First-principles data

Within r2SCAN+SOC, a (001)-oriented surface of Pb3S2I2 (C2/m, No. 12) (16.2 Å thin film) is found to have a surface energy per unit area of 0.06 J m⁻². Within HSE06 hybrid DFT, a (100)-oriented surface of La2SnO (P4/nmm, No. 129) (9.4 Å thin film) is found to have a workfunction of 2.61 eV. ordered TiPdIn0.5Ga0.5 (P-6m2, No. 187) was studied in HSE06 hybrid DFT, where its DOS within ~0.4 eV of E_F equals 0.510 states/eV per atom. Cu2AlTeSe2 (Cmc2_1, No. 36) was studied in r2SCAN meta-GGA, where its volume equals 23.0 Å³ per atom. CrMn3S6 (R-3) was studied in DFT (PBEsol), where its a-axis lattice constant equals 5.675 Å and its lattice parameter c equals 15.96 Å. Within DFT-LDA, a neutral Nb vacancy (site 2 of 3) in Hf5Nb3CN7 (Pm) (32-atom cell, from the pure elements) (remark: doubtful: it includes the strain energy of another functional's geometry) is found to have an energy of formation of 2.81 eV. A free-standing 2D crystal of BiInTe3 (P2_1/m, No. 11) (number of layers: 1) was studied in r2SCAN meta-GGA, where its E_vac − E_CBM equals 4.59 eV. A (010) film of Mg3In2Ga (about 14 Å thick ({110} on the underlying tetragonal axes), with Ge for the outermost Ga) was studied in DFT (PBEsol) (remark: doubtful), where its workfunction equals 3.80 eV. A substitutional molybdenum impurity at the niobium site (next to 2 C and 4 N) in TiNb3C2N2 (I4/mmm, No. 139) (site fraction 1/12) was studied in r2SCAN+SOC, where its DOS within ~0.4 eV of E_F equals 0.424 states/eV per atom. Within PET-OMat-S (machine-learned potential), Sr4NiS6 (R-3c, No. 167) is found to have a volume of 23.9 Å³ per atom. A neutral Hg vacancy (site 2 of 6) in Hg6SSe5 (Cm) (24-atom cell, from the pure elements) was studied in PET-MAD-S 1.6 (machine-learned potential), where its energy of formation equals 1.92 eV. Within r2SCAN meta-GGA, a substitutional lead impurity at the magnesium site in BaMg2Ge2 (I4/mmm, No. 139) (site fraction 1/10) is found to have a DOS within ~0.4 eV of E_F of 0.347 states/eV per atom.